orthorhombic AgZnInSe3 (100) surface [#20] / r2SCAN+rVV10 / specific surface energy 0.56 J m-2
orthorhombic CsAu3Ga2 (210) surface [#62] / r2SCAN / work function Φ 2.94 eV
orthorhombic LuPdGa [#62] / the Boltzmann equation for a metal (r2SCAN, scaled by Ziman's formula, with PBEsol's spin-orbit correction) / r2SCAN Ziman electron-phonon resistivity at 77 K, SOC-corrected where applicable 7.08 μΩ-cm
Nd3CuO [Cmcm] / r2SCAN (remark: 4f moments left out) / site magnetic moment (max.) 0.03 μB / saturation magnetic polarisation Js 0.03 T / Fermi-level spin polarization magnitude 2 %
trigonal MgZnSeS [#156] / r2SCAN+rVV10 / theoretical smallest direct gap 2.58 eV
weberite-type Dy3TaO7 [#20] / r2SCAN0 / E_f -3.79 eV per atom
tetragonal CuIn5Te8 (102) surface [#81] / r2SCAN+rVV10 (remark: may be polar) / specific surface energy 0.50 J m-2
rhombohedral La5Te4I [#166] / r2SCAN+rVV10 / modulus of rigidity (G) 21 GPa / modulus of elasticity in tension 56 GPa
triclinic Na2Te4O9 (sodium tetratellurite) [#2] / r2SCAN / total magnetic moment per atom 0.00 Bohr magnetons per atom
delta-AuSn (20-21) surface / r2SCAN / work function Φ 4.38 eV
cubic CaGeO3 perovskite [Pm-3m] / r2SCAN / theoretical band gap 1.71 eV
tetragonal Mn2SiO4 (manganese orthosilicate) [#122] / r2SCAN / D_calc 3.92 g/cc / energy relative to the most stable decomposition products 9 meV/atom / cohesive energy (E_coh) 5.63 eV per atom [lab value: Mn2SiO4 (tephroite, Pnma): density = 4.2 g/cm³]